Calculated properties

amorphous oxide with a metal composition of In:Ga:Zn = 2:3:1, O atom (neighbours In at 2.08 Å (which has 6 O), In at 2.09 Å (6 O), In at 2.14 Å (6 O)), defect-free, quenched sample 7, 1 eV broadening, energy scale calibrated to ZnO's measured peak
functional: r2SCAN with a full core hole
remark: such values missed their lab check; a learned potential made the glass
onset of the O K-edge absorption (where the cross-section reaches 0.25 Mb): 531.61 eV
centroid of the O K-edge absorption (over 528 to 548 eV): 538.45 eV
peak energy of the O K-edge absorption (1st of 2 peaks): 533.3 eV
peak energy of the O K-edge absorption (2nd of 2 peaks): 538.5 eV